TiAu (space group Pm-3m), on the lattice of WAu | DFT-r2SCAN (remark: without LO-TO splitting) | highest zone-center phonon frequency 163 cm⁻¹
Cd4CuO5 (space group I4/m) | MACE-MPA-0 (machine-learned potential) (remark: without LO-TO splitting) | highest zone-center phonon frequency 403 cm⁻¹
rhombohedral K5HCl4 (space group R-3m, no. 166) | PET-MAD-S 1.6 (machine-learned potential) (remark: without LO-TO splitting) | highest zone-center phonon frequency 630 cm⁻¹
tetragonal PtInGa (space group P4/nmm, no. 129) | DFT-PBEsol (remark: without LO-TO splitting) | highest zone-center phonon frequency 188 cm⁻¹
Ti2RuRh5 (space group I4/mmm) | PET-OMAD-S (machine-learned potential) (remark: without LO-TO splitting) | highest zone-center phonon frequency 267 cm⁻¹
Cu4Zn5 (space group I4/mmm) | PET-MAD-S 1.6 (machine-learned potential) (remark: doubtful: it relaxed to a cell whose proportions differ from the given one's by over 8%; without LO-TO splitting) | highest zone-center phonon frequency 207 cm⁻¹
CrCo2Se4 (space group C2/m) | SevenNet-l3i5 (machine-learned potential) (remark: without LO-TO splitting) | highest zone-center phonon frequency 260 cm⁻¹
tetragonal FeNiAl2 (space group P4/mmm, no. 123) | SevenNet-0 (machine-learned potential) (remark: without LO-TO splitting) | highest zone-center phonon frequency 344 cm⁻¹
Mn2Ag5Ga (space group Pbam) | DFT-PBEsol (remark: not the ground state; without LO-TO splitting) | highest zone-center phonon frequency 191 cm⁻¹
monoclinic TiNbGaC (space group Pm, no. 6) | PET-MAD-S 1.6 (machine-learned potential) (remark: without LO-TO splitting) | highest zone-center phonon frequency 679 cm⁻¹
tetragonal PuOs2Sn2 (space group I4/mmm, no. 139) | PET-OMat-S (machine-learned potential) (remark: without LO-TO splitting) | highest zone-center phonon frequency 226 cm⁻¹
Fe2PtAlC (space group P4/mmm) | PET-OMat-S (machine-learned potential) (remark: without LO-TO splitting) | highest zone-center phonon frequency 617 cm⁻¹
NiGa3 (space group P42/mnm) | DFT-PBEsol (remark: without LO-TO splitting) | highest zone-center phonon frequency 310 cm⁻¹
IrNi3Cu4 (space group Cmm2) | MACE-MPA-0 (machine-learned potential) (remark: without LO-TO splitting) | highest zone-center phonon frequency 250 cm⁻¹
rhombohedral CaZrN2 (space group R-3m, no. 166), on the lattice of SrZrN2 | DFT-r2SCAN (remark: without LO-TO splitting) | highest zone-center phonon frequency 558 cm⁻¹
hexagonal MoAu7 (space group P-6m2, no. 187) | DFT-PBEsol (remark: without LO-TO splitting) | highest zone-center phonon frequency 182 cm⁻¹